Calculations on the Cd2SeS(102) surface in I-42d, no. 122 with DFT (r2SCAN) yield a surface energy γ of 0.4 J/m2.

Calculations on the CsRbKSb(111) surface in F-43m, no. 216 (alternative termination) with r2SCAN+rVV10 (remark: may be polar) yield a surface energy γ of 0.4 J/m2.

With DFT (r2SCAN), we obtain for the D019 Co3Pt(10-11) surface a surface energy γ of 2.4 J/m2.

Calculations on the CaPdO3(130) surface in Cmcm, no. 63 with r2SCAN+rVV10 yield a surface energy γ of 1.5 J/m2.

With DFT (r2SCAN), we obtain for the (110) surface of (NH4)4NbW3O12 in I-4m2 a surface energy γ of 0.7 J/m2.

Calculations on the (111) surface of Bi2Te3 (bismuth telluride) in Fddd, no. 70 with DFT (r2SCAN) yield a surface energy γ of 0.2 J/m2.

With DFT (r2SCAN), we obtain for the (10-10) surface of DyTaN2 in P63/mmc a surface energy γ of 2.1 J/m2.

With DFT (r2SCAN), we obtain for the YTiNbO6(13-1) surface in P2_1/c, no. 14 a surface energy γ of 1.1 J/m2.

With r2SCAN+rVV10, we obtain for the Ca3PbTe4(110) surface in Pm-3m, no. 221 a surface energy γ of 0.6 J/m2.

With DFT (r2SCAN), we obtain for the (001) surface of NbO2 (niobium dioxide) in P2_1/c, no. 14 a surface energy γ of 1.2 J/m2.

With DFT (r2SCAN), we obtain for the MgTa3N4(01-13) surface in P-3m1, no. 164 a surface energy γ of 1.9 J/m2.

With DFT (r2SCAN), we obtain for the LiNbO2F2(10-1) surface in P2_1, no. 4 a surface energy γ of 0.7 J/m2.

Calculations on the (331) surface of AlSb (aluminum antimonide) in F-43m, no. 216 with DFT (r2SCAN) (remark: may be polar) yield a surface energy γ of 0.9 J/m2.

With r2SCAN+rVV10, we obtain for the InAlTe2(102) surface in I-42d, no. 122 (remark: perhaps lowered by a distortion) a surface energy γ of 0.4 J/m2.

Calculations on the Cs2TlSb3As4(010) surface in P2_12_12_1, no. 19 with r2SCAN+rVV10 (remark: perhaps lowered by a distortion) yield a surface energy γ of 0.2 J/m2.

With r2SCAN+rVV10, we obtain for the chalcopyrite MgSnAs2(110) surface a surface energy γ of 0.8 J/m2.

Calculations on the CuInGe2N4(110) surface in I-4, no. 82 with r2SCAN+rVV10 yield a surface energy γ of 2.0 J/m2.

With DFT (r2SCAN), we obtain for the BaLaGaO4(013) surface in P2_12_12_1, no. 19 a surface energy γ of 1.1 J/m2.

Calculations on the (131) surface of VMn2Co3Ge2Si in Amm2 with DFT (r2SCAN) yield a surface energy γ of 1.7 J/m2.

With r2SCAN+rVV10, we obtain for the KVCl6(31-5) surface in C2/c, no. 15 a surface energy γ of 0.2 J/m2.

Calculations on the (301) surface of Zr3Si2 in P4/mbm with DFT (r2SCAN) yield a surface energy γ of 2.2 J/m2.

Calculations on the Cu2CdSiTe2Se2(100) surface in Fmm2, no. 42 with r2SCAN+rVV10 yield a surface energy γ of 0.6 J/m2.

Calculations on the K6O(110) surface in I4/mmm, no. 139 with DFT (r2SCAN) yield a surface energy γ of 0.1 J/m2.

With DFT (r2SCAN), we obtain for the Ga4Al2P4S3(712) surface in Imm2, no. 44 a surface energy γ of 0.8 J/m2.

Calculations on the Ni6Si2B(11-21) surface in P-62m, no. 189 (without spin polarization) with DFT-PBEsol yield a surface energy γ of 2.2 J/m2.

With r2SCAN+rVV10, we obtain for the (10-11) surface of ternary skutterudite Ge3Ir2S3 in R-3 (remark: may be polar) a surface energy γ of 1.3 J/m2.

Calculations on the Pt2B(310) surface in P4_2/mnm, no. 136 with DFT (r2SCAN) yield a surface energy γ of 1.3 J/m2.

With DFT (r2SCAN), we obtain for the spinel MnRh2O4(211) surface (remark: may be polar) a surface energy γ of 1.7 J/m2.

With r2SCAN+rVV10, we obtain for the LiMoOBrF4(01-2) surface in P1, no. 1 (remark: may be polar) a surface energy γ of 0.3 J/m2.

With DFT (r2SCAN), we obtain for the Li5CuBi2(100) surface in P-4m2, no. 115 a surface energy γ of 0.5 J/m2.

With DFT (r2SCAN), we obtain for the KCo2Te2(010) surface in Cmmm, no. 65 a surface energy γ of 0.3 J/m2.

With r2SCAN+rVV10, we obtain for the SmHgW2O8(010) surface in P-1, no. 2 (remark: may be polar) a surface energy γ of 0.8 J/m2.